Compound & Symmetry & System & Method & Remark & Fermi contact term for ⁶⁹Ga [MHz] & Dipolar hyperfine coupling T(⁶⁹Ga) (A∥ = A$_{iso}$ + 2T) [MHz] \\
\hline
wurtzite GaN & P6$_{3}$mc & missing Ga atom, charge -2, spin 1/2, about Cs symmetry, nucleus: Ga with 4 N at 1.95 to 1.96 Å, 3.49 Å from the atom with the most spin & HSE06 hybrid DFT & the isotropic part lacks core polarization & -7.35 & 0.46 \\